Calculated properties

Calculations on neutral interstitial Cu in LuF3 (Pm-3m) (32-atom cell, Lu-rich growth conditions) with DFT-r2SCAN yield a formation energy of 3.69 eV.